Computed values

r2SCAN meta-GGA predicts that LaCe3Pr2N6 (space group C2/m, #12) has a La-5d N(EF) per eV per La atom of 0.35, a La-4f N(EF) per eV per La atom of 0.037, a Ce-5d N(EF) per eV per Ce atom of 0.16, a Ce-4f N(EF) per eV per Ce atom of 1.50, a Pr-5d N(EF) per eV per Pr atom of 0.39 and a N-2p N(EF) per eV per N atom of 0.035.
r2SCAN meta-GGA predicts that CePdIn5 (space group P4/mmm, #123) has a Ce-5d N(EF) per eV per Ce atom of 0.51, a Ce-4f N(EF) per eV per Ce atom of 1.21, a Pd-4d N(EF) per eV per Pd atom of 0.19, an In-5s N(EF) per eV per In atom of 0.080 and an In-5p N(EF) per eV per In atom of 0.27.
r2SCAN meta-GGA predicts that LaAu2Si2 (space group I4/mmm, #139) has a La-5d N(EF) per eV per La atom of 0.35, a La-4f N(EF) per eV per La atom of 0.098, an Au-5d N(EF) per eV per Au atom of 0.082 and a Si-3p N(EF) per eV per Si atom of 0.25.
r2SCAN meta-GGA predicts that Sr9Ge3N2 (space group P-3m1, #164) has a Sr-4d N(EF) per eV per Sr atom of 0.27, a Ge-4s N(EF) per eV per Ge atom of 0.004, a Ge-4p N(EF) per eV per Ge atom of 1.16 and a N-2p N(EF) per eV per N atom of 0.089.
r2SCAN meta-GGA gives Mg3Zn2In2 (space group C2/m, #12) a Zn-3d N(EF) per eV per Zn atom of 0.006, an In-5s N(EF) per eV per In atom of 0.085 and an In-5p N(EF) per eV per In atom of 0.45.
r2SCAN meta-GGA gives Ti3CoPt2 (space group P4/mmm, #123) a Ti-3d N(EF) per eV per Ti atom of 1.21, a Co-3d N(EF) per eV per Co atom of 0.32 and a Pt-5d N(EF) per eV per Pt atom of 0.31.
r²SCAN+rVV10 predicts that In7SnBi2 (space group P-1, #2) has an In-5s N(EF) per eV per In atom of 0.086, an In-5p N(EF) per eV per In atom of 0.34, a Sn-5s N(EF) per eV per Sn atom of 0.083, a Sn-5p N(EF) per eV per Sn atom of 0.35, a Bi-6s N(EF) per eV per Bi atom of 0.040 and a Bi-6p N(EF) per eV per Bi atom of 0.46.
r²SCAN+rVV10 gives La4SnBi2Te (space group I-4m2) a La-5d N(EF) per eV per La atom of 0.16, a La-4f N(EF) per eV per La atom of 0.032, a Sn-5s N(EF) per eV per Sn atom of 0.001, a Sn-5p N(EF) per eV per Sn atom of 0.31, a Bi-6s N(EF) per eV per Bi atom of 0.001 and a Bi-6p N(EF) per eV per Bi atom of 0.076.